When a free-standing (001) film of 6 cation layers cut from non-polar orthorhombic (Pbcn) HfO2 (indexed on a 4.9 × 5.7 × 5.2 Å cell, bare) is calculated with LDA on r²SCAN+rVV10 geometries (remark: not checked against measurements), the surface energy (mean of both faces) is 1.9 J/m2, the energy relative to the bulk monoclinic (P21/c) phase is 728.5 meV per cation, the energy of the crystal that it was cut from relative to the bulk monoclinic (P21/c) phase is 184.9 meV per cation and the magnitude of the difference between its faces' vacuum levels is 0.00 eV. When an unsupported 6-cation-layer (100) slab cleaved from ferroelectric o-ZrO2 (Pca21) (top and bottom surfaces each with 1 NH replacing oxygen per 26 Å² cell, polar direction c) is calculated with HSE06 on r²SCAN+rVV10 geometries (remark: not checked against measurements), the surface energy (mean of both faces, relative to the crystal and free NH3 and H2O at 0 K) is 2.0 J/m2, the energy relative to the bulk monoclinic (P21/c) phase and free NH3 and H2O at 0 K is 608.5 meV per cation, the energy of the crystal that it was cut from relative to the bulk monoclinic (P21/c) phase is 62.7 meV per cation and the energy change from the bare film (per O replaced by NH, taking up NH3 and giving off H2O, negative if favorable) is 1.069 eV.